Calculated properties

amorphous InGaZnO4 of low density (5.53 g/cm³), Ga atom (bonded to 4 O; 3.81 Å from the defect) at interstitial H (charge +1; as a hydroxyl; nearest metals Zn at 2.5 Å, Ga at 2.5 Å, Zn at 2.5 Å, Ga at 2.7 Å and Zn at 3.0 Å); LAK on r2SCAN geometries (remark: such values missed their lab check; a learned potential made the glass); ⁷¹Ga quadrupolar coupling constant C_Q -11.8 MHz